{"compound": "Mn₂Ni₉W", "space_group": "P4/mmm, no. 123", "method": "r2SCAN meta-GGA", "ωp,a [eV]": 3.34, "ωp,b [eV]": 3.34, "c-axis plasma frequency [eV]": 1.03}